Computed values

| compound | symmetry | functional | result |
|---|---|---|---|
| Be1 I4 Li2 | I-42m | r2SCAN+rVV10 | slope of E_g versus pressure -127 meV/GPa; calculated change in band gap per unit volumetric strain 1.67 eV; calculated change in the smallest direct energy gap per unit volumetric strain 1.84 eV; incompressibility K 13.1 GPa |
| Cl1 F3 Os1 | P-1 | r2SCAN+rVV10 | E_above_hull 29 meV per atom; cohesion energy 4.07 eV atom⁻¹; crystal density 5.70 g/cm3; E_form (SOC) -1.560 eV atom⁻¹ |